DFT results

Calculations on the 6-cation-layer rutile (P42/mnm) TiO2(110) slab in vacuum (2×1 cell, bare, 1 Zr_Ti per 38 Å² cell, dopants in the middle layers) with one-shot HSE06 on r2SCAN+rVV10 orbitals and geometries (remark: not checked against measurements) yield a solution energy (taking up monoclinic ZrO2 and giving off rutile TiO2) of 0.601 eV per Zr.